Task: estimate the transition-state theory on r2SCAN+rVV10 (no better than guessing on published processes) result for the initial uptake of pentakis(dimethylamido)tantalum after the inhibitor (dimethylamino)trimethylsilane (100 Pa; a full layer wherever it stays) on bare Cu(111) versus methylated amorphous SiO2 (a model of SiOCH), with 2.8 Si-CH3 and 1.4 OH per nm² (precursor at 10 Pa) (remark: this method missed its lab check on sticking probabilities; first steps on ideal surfaces, not a film's selectivity; one patch of a glass that a learned potential made; the slab may have a lower form; this approach missed its lab check on selectivity; uptake on Cu(111) may be too high).
Answer: log10 of the uptake selectivity for Cu(111) over SiOCH (ratio of rates) at 150 °C 8.2, log10 of the uptake selectivity for Cu(111) over SiOCH (ratio of rates) at 250 °C 7.8 and log10 of the uptake selectivity for Cu(111) over SiOCH (ratio of rates) at 350 °C 7.3